[GGA-PBEsol] SnZn3O4 in C2/m: calculated bandgap = 0.8 eV
[GGA-PBEsol] ordered VMoGe1.5Si2.5 in Amm2: calculated bandgap = 0.0 eV
[HSE06@PBE] WMoO6 in P4mm: calculated bandgap = 1.8 eV
[GGA-PBEsol] TiSiN2O in Cc: calculated bandgap = 2.5 eV
[r2SCAN+rVV10] γ′-Ni3Ga: calculated bandgap = 0.0 eV [lab value: band gap 0 eV (Cu3Au type, a metal, no gap)]
[GGA-PBEsol] CoPtPdAg in Pmmm: calculated bandgap = 0.0 eV
[GGA-PBE] PbGeO2 in Cmc21: calculated bandgap = 1.5 eV
[r2SCAN+D4] ordered KI0.5Br0.5 in P4/mmm: calculated bandgap = 3.9 eV